SiO₂ with ATO topology at 402 K and 4 bar / PBE-D3(BJ) / ΔE vs. quartz 8.5 kJ/mol per T
AlPO₄ with the CAN topology at 365 K and 8 bar / PBE-D3(BJ) / ΔE vs. quartz 10.4 kJ/mol per T